Crystal & Case & Theory & Remark & Result \\
\hline
CH$_{3}$C(O)$_{2}$CHC(CH$_{2}$)O_ads on molybdenum (110) & - & rev-vdW-DF2 & - & net Bader charge on the adsorbate -2.29 e; work function change on adsorption (one adsorbate per 1.12 nm²) -0.70 eV; highest harmonic wavenumber of the adsorbate 3052 cm-1 \\
gas-phase reaction MnCp(CO)2(PF3) → MnCp(CO)(PF3) + CO & - & PBE0-D3(BJ) & - & Mn-C distance to the leaving ligand in the reactant 1.772 Å; total Wiberg-Mayer bond order to the leaving ligand 1.03; relaxed force constant of the bond that breaks 344 N/m; Bader charge on the leaving ligand in the reactant -0.26 e; electronic dissociation energy to unrelaxed fragments 261 kJ/mol \\
a single W adatom on bare AlN(10-10) & unreacted with the surface & HSE06+D3(BJ)//r2SCAN+rVV10 & the same calculation in r2SCAN+rVV10 missed its lab check & binding energy against the free atom (positive if bound) 3.39 eV \\
bilayer of a-SiO$_{2}$ on top of a-InGaZnO$_{4}$ & O atom (bonded to 1 H at 1.01 Å, 1 Ga at 1.97 Å and 2 In at 2.17 to 2.42 Å; bonded to the added H; 4.1 Å into the amorphous InGaZnO4 from the interface) at Sn on Ga's site with added H (charge +2; 3.1 Å into the amorphous InGaZnO4 from the interface) in a stack & PBEsol ΔSCF on HSE06 geometries & atoms' shifts narrowly missed their lab check; one small model of the interface & core-level O 1s binding-energy shift (relative to the mean line inside the amorphous InGaZnO4 without the defect) 1.99 eV; initial-state part of the O 1s shift (relative to the mean line inside the amorphous InGaZnO4 without the defect) 1.58 eV; final-state (screening) part of the O 1s shift (relative to the mean line inside the amorphous InGaZnO4 without the defect) 0.41 eV \\